Simulation summary

crystal	symmetry	system	functional	cell length a [Å]	⟨dNN⟩ (dopant site, 12-fold coordination) [Å]	relative change in volume per atom [%]
Al2Ta3C	P4132, cubic	Na atom occupying an Al lattice site (Na_Al), 1 in 8	r2SCAN	7.093	2.920	1.485